Computed values

According to r²SCAN, Th3HgC (Pm-3m, cubic) has a 2p-projected electron count per C site in the occupied bands of 2.9 and a normalized first moment of the occupied C 2p projected density of states about EF of -2.66 eV. According to HSE06, SrCu2P4 (Fddd, orthorhombic) has a calculated Eg of 0.00 eV.